Calculations on ordered ZnS0.5Te0.5 (P3m1, No. 156) with SevenNet-0 (machine-learned potential) yield a formation energy of -0.58 eV per atom. Calculations on In3GaAs4 (R3m) (+3.6% uniaxial strain along [0001], other dimensions held) with rev-vdW-DF2 yield a strain energy per atom of 10.70 meV per atom and a uniaxial stress σ (positive in tension) of 3.298 GPa. Calculations on Al1 N3 Sc1 Y1 (P3m1, No. 156) (+0.5% (0001) biaxial strain) with GW (G₀W₀@PBE) yield a theoretical E_gap of 1.06 eV. Calculations on SnNiPF (P4/mmm) with PBEsol yield an electronic DOS in a window of about ±0.2 eV centered on the Fermi energy of 1.069 states/eV per atom, an average Fermi velocity of 2.244 10⁵ m/s, a spin polarisation in the vicinity of the Fermi level of -81.73 %, a Voigt–Reuss–Hill shear modulus of 27.79 GPa, an E_VRH of 75.01 GPa and an elastic constant C11 of 92.76 GPa. Calculations on PbTiS3 (R3m) with r²SCAN (remark: doubtful: it includes the strain energy of another functional's geometry) yield a formation energy of -1.01 eV per atom. Calculations on Al2 Nb1 (P6/mmm, No. 191) with PBEsol yield a V/N of 16.0 A^3/atom. With PBEsol, we obtain for Al1 Cd1 In1 O4 (R3m, No. 160) (under uniaxial strain of -1.5% in the [0001] direction) an average strain perpendicular to the loading direction of 0.591 %. With GFN1-xTB (tight binding), we obtain for SnSi3CGe3 (R3m) (remark: without LO-TO splitting) a top zone-centre optical mode of 497 cm-1.